Simulation summary

When the (101) face of tetragonal YbRh₂Si₂ (YRS) (I4/mmm) (top layer a half layer of Yb, then Rh) is calculated with r2SCAN meta-GGA, the γ_surf is 2.0 J/m2.
We ran r2SCAN meta-GGA on hexagonal SnYb₂(101̄0) surface (P6₃/mmc) (top layer YbSn, then 2 Yb) and found that its γ_surf is 1.1 J/m2.
We ran r2SCAN meta-GGA on trigonal BaBi₂O₆(0001) surface (P3̄1m) (top layer a half layer of Ba, then 3 O) and found that its γ_surf is 0.7 J/m2.
We ran r2SCAN meta-GGA on cubic Mg₃Ru₂(110) surface (P4₁32) (top layer a half layer of Mg, then Mg, 2 Mg and 2 Ru) and found that its γ_surf is 1.4 J/m2.
We ran r2SCAN meta-GGA on monoclinic OSc₃Y(101̄) surface (P2₁/c) (top layer YSc₂O, then Sc) and found that its γ_surf is 1.2 J/m2.
When orthorhombic Co₂InY₂(001) surface (Cmmm) (top layer a half layer of Y, then Co₂In) is calculated with r2SCAN meta-GGA, the γ_surf is 1.6 J/m2.
We ran r2SCAN+rVV10 on the (010) surface of CuSiF6·4H2O (P21/c) (ending in H over H and O) and found that its γ_surf is 0.3 J/m2.
We ran r2SCAN meta-GGA on the (112) surface of CaPdF4 (I4/mcm) (ending in F over 2 F) and found that its γ_surf is 0.7 J/m2.
We ran r2SCAN+rVV10 on orthorhombic CaMgPSbSr(100) surface (Cmc2₁) (top layer CaMgPSbSr, then CaMgPSbSr) and found that its γ_surf is 1.0 J/m2.
When tetragonal CaIn₅Ni(100) surface (P4/mmm) (top layer a half layer of In, then CaNiIn₂) is calculated with r2SCAN meta-GGA, the γ_surf is 0.8 J/m2.
When the (110) surface of Cu2CdSiSe4 (Pmn21) (ending in CdSe over CuSe) is calculated with r2SCAN meta-GGA, the γ_surf is 0.3 J/m2.
We ran r2SCAN+rVV10 on the (011) surface of BaCuScTe3 (Cmcm) (ending in Cu over 2 Te) and found that its γ_surf is 0.5 J/m2.
When tetragonal AuCa₅Pt₄(001) surface (P4/mmm) (top layer a half layer of Au, then Ca) is calculated with r2SCAN meta-GGA, the γ_surf is 0.9 J/m2.
We ran r2SCAN+rVV10 on monoclinic AsSc₅Te₅(010) surface (C2/m) (top layer AsSc5Te5, then AsSc5Te5) and found that its γ_surf is 0.5 J/m2.
We ran r2SCAN meta-GGA on X1 phase yttrium monosilicate(100) surface (top layer O, then YO) and found that its γ_surf is 0.8 J/m2.
When wurtzite manganese monosulfide(101̄0) surface (top layer MnS, then MnS) is calculated with r2SCAN meta-GGA, the γ_surf is 0.6 J/m2.
We ran r2SCAN meta-GGA on orthorhombic CaIr₂O₆(100) surface (Pnma) (top layer 2 O, then O) and found that its γ_surf is 1.3 J/m2.
We ran r2SCAN meta-GGA on the (10-10) surface of CaZn2F6 (P-31m) (ending in half a plane of CaF2 over Zn) and found that its γ_surf is 0.8 J/m2.
When orthorhombic Ca₂Pd₂Si(010) surface (Fdd2) (top layer a half layer of Si, then Ca) is calculated with r2SCAN meta-GGA, the γ_surf is 1.2 J/m2.
When the (101) surface of Na2CO3 (C2/m) (ending in NaCO2 over O) is calculated with r2SCAN meta-GGA, the γ_surf is 0.4 J/m2.
We ran r2SCAN meta-GGA on the (001) surface of orthorhombic MnFeP (Pnma) (ending in Mn over P) and found that its γ_surf is 1.8 J/m2.
We ran r2SCAN meta-GGA on tetragonal AsCoLaN(100) surface (P4/nmm) (top layer AsCoLaN, then AsCoLaN) and found that its γ_surf is 1.4 J/m2.
When orthorhombic BaNiSi₂(001) surface (Pmmn) (top layer Ba, then 2 Si) is calculated with r2SCAN meta-GGA, the γ_surf is 0.6 J/m2.
We ran r2SCAN meta-GGA on orthorhombic Fe₅Ni₃(221) surface (Cmmm) (top layer FeNi, then Fe₃Ni) and found that its γ_surf is 2.3 J/m2.